First-principles data

## fcc Cu(111) / 6 atomic planes of Ta-terminated anti-CdI2-type Ta2N(0001) / fcc Cu(111) junction, listed from the bottom up, matched at 13:9:13 surface cells, strained by up to 0.8%, each crystal's close-packed rows turned from the last one's by 14° then 14°, the two leads aligned
DFT (r2SCAN) results
remark: an idealized interface
electrons lost per unit area by the lower Cu (Bader analysis, negative if gained): -4.2 e/nm²
Ta2N net Bader charge per unit interface area: 8.4 e/nm²
electrons lost per unit area by the upper Cu (Bader analysis, negative if gained): -4.2 e/nm²

## the fcc Cu(111) / 4 atomic planes of rock-salt TiN(001) / fcc Cu(111) junction, listed from the bottom up, matched at 5:3:5 surface cells, strained by up to 2.3%, each crystal's close-packed rows turned from the last one's by 14° then 14°, the two leads twinned
DFT (r2SCAN) results
remark: an idealized interface
electrons lost per unit area by the lower Cu (Bader analysis, negative if gained): -1.0 e/nm²
TiN net Bader charge per unit interface area: 2.1 e/nm²
electrons lost per unit area by the upper Cu (Bader analysis, negative if gained): -1.0 e/nm²